compound  space group  system  theory  remark  formation energy [eV]
Zn5Mg2O7  R3m  neutral O vacancy (site 6 of 7), 42-atom supercell, elemental reference states  r²SCAN  -  4.71
W2CoTa  F-43m  neutral W vacancy (next to 4 Co and 4 W), 32-atom supercell, elemental reference states  TPSS  not the ground state; doubtful: it includes the strain energy of another functional's geometry  3.33
Al2Ru3Nb  Cmmm  neutral Nb-on-Ru antisite (14-fold site), 24-atom supercell, elemental reference states  GGA-PBEsol  -  1.49
ordered Ge2.5Si0.5N4  I-4  neutral Ge vacancy (site 1 of 2), 28-atom supercell, elemental reference states  GGA-PBEsol  -  8.29